harmonic transition-state theory on optB88-vdW//rev-vdW-DF2 gives the reaction Ru(acac)(CO)* → Ru(acac)* + CO* on Ru(10-15) (acac: acetylacetonate) (remark: the same calculation in rev-vdW-DF2 missed its lab check on barriers) a log10 k$_f$(200 °C) in s⁻¹ of 11.5, a log10 k$_f$(300 °C) in s⁻¹ of 11.7, a log10 k$_f$(400 °C) in s⁻¹ of 11.9 and a log10(k$_{rev}$/s⁻¹) at 300 °C, per site at unit coverages of 11.9. harmonic transition-state theory on optB88-vdW//rev-vdW-DF2 gives the reaction Mo(PhEt)2* → Mo(cyclo[C(CHCH3)CHCHCHCHCH])(PhEt)* + H* on Mo(110) precovered with 0.6 PhEt per nm² (1.75 nm² cell, PhEt: ethylbenzene) (remark: the same calculation in rev-vdW-DF2 missed its lab check on clean surfaces' barriers; may be too fast, as any rise to the separated fragments isn't counted) a log10 k$_f$(200 °C) in s⁻¹ of 11.5, a log10 k$_f$(300 °C) in s⁻¹ of 11.8 and a log10 k$_f$(400 °C) in s⁻¹ of 12.1.